Simulation summary

compound & system & method & remark & decadic logarithm of the uptake rate ratio r(Cu(111))/r(SiOCH) at 250 °C & decadic logarithm of the uptake rate ratio r(Cu(111))/r(SiOCH) at 400 °C \\
\hline
pristine Cu(111) against a methylated amorphous SiO₂ model of SiOCH bearing 2.8 Si-CH₃ and 1.4 OH groups per nm² & initial uptake of Si2Cl6 after the inhibitor (dimethylamino)trimethylsilane (100 Pa; a full layer wherever it stays), precursor supplied at 10 Pa & transition-state theory on optB88-vdW//r2SCAN+rVV10 (no better than guessing on published processes) & r2SCAN+rVV10 missed its lab check on sticking probabilities; first steps on ideal surfaces, not a film's selectivity; one patch of a glass that a learned potential made; the slab may have a lower form; this approach missed its lab check on selectivity; uptake on Cu(111) may be too low; uptake on SiOCH may be too low & 6.3 & 5.0 \\